Simulation summary

Task: estimate the WC result for PtIn (space group P6_3/mmc).
Answer: density of states N(E) averaged over approximately E_F ± 0.2 eV 0.330 states/eV per atom and mean Fermi speed 8.715 10⁵ m/s

Task: estimate the LDA result for Nb3Pd (space group Cmmm).
Answer: ΔE_f -0.19 eV atom⁻¹

Q: What does r²SCAN+D3(BJ) give for Hg3Ga3TeSe2I3 (space group P31m)?
A: The electron effective mass m* is 0.14 m0.

Task: estimate the GGA-PBEsol result for Hf3Ir2Cu (space group P4/mmm) (remark: without LO-TO splitting).
Answer: highest-frequency Γ mode without LO–TO splitting 163 cm^-1

Q: What does r²SCAN give for CdIn2GeSb3As (space group Cm)?
A: The bulk modulus is 48 GPa.

Q: What does LDA give for PtRh3 (space group Pm-3m)?
A: The calculated band gap is 0.00 eV.

Q: What does HSE give for α-MoO3 (space group Pnma)?
A: The calculated band gap is 0.98 eV.
In the lab, MoO3 (Pnma) shows a band gap of 2.9 eV.

Q: What does PET-OMat-S (machine-learned potential) give for NiPd5Ag2 (space group P2/m) (in the unit cell of Pd5PtAg2) (remark: without LO-TO splitting)?
A: The highest-frequency Γ mode without LO–TO splitting is 204 cm^-1.